Calculated properties

Al3CrCd2O8 [R-3m] by PET-OMat-S (machine-learned potential) => bulk modulus 170 GPa
Cu2BeGeO4 [I-4] by DFT (PBEsol) => calculated band gap 0.00 eV